DFT results

| formula | space group | system | functional | result |
|---|---|---|---|---|
| orthorhombic SnSiO$_4$ | Cmmm, no. 65 | biaxially strained by +0.5% in the (010) plane | PBEsol | longest O–neighbour distance in the first coordination sphere 2.275 Å; strain perpendicular to the (010) plane -0.113 % |
| LiFeP2O7 | P21 | -3% biaxial strain in the (001) plane | PBEsol | longest O–neighbour distance in the first coordination sphere 1.620 Å; strain perpendicular to the (001) plane 1.629 % |
| orthorhombic indium copper oxide (InCuO) | Cmme, no. 67 | P = 2.5 GPa | PBEsol | longest O–neighbour distance in the first coordination sphere 1.827 Å; ΔV/V -8.170 % |
| orthorhombic tantalum vanadium oxide (TaVO$_5$) | Cmmm, no. 65 | - | r2SCAN | longest O–neighbour distance in the first coordination sphere 1.926 Å |
| orthorhombic SrPbGeO$_4$ | P2$_1$2$_1$2$_1$, no. 19 | - | PBE | longest O–neighbour distance in the first coordination sphere 1.797 Å |
| orthorhombic copper gallium oxide (CuGaO$_2$) | Cmc2$_1$, no. 36 | biaxially strained by +1.5% in the (010) plane | rev-vdW-DF2 | longest O–neighbour distance in the first coordination sphere 2.147 Å; strain perpendicular to the (010) plane -1.624 % |
| orthorhombic Ti$_2$SnSiO$_8$ | Pmmm, no. 47 | P = 16 GPa | r2SCAN | longest O–neighbour distance in the first coordination sphere 2.020 Å; ΔV/V -5.691 % |
| Nb2O5 | Pmmn | -3% biaxial strain in the (010) plane | PBEsol | longest O–neighbour distance in the first coordination sphere 2.252 Å; strain perpendicular to the (010) plane 2.734 % |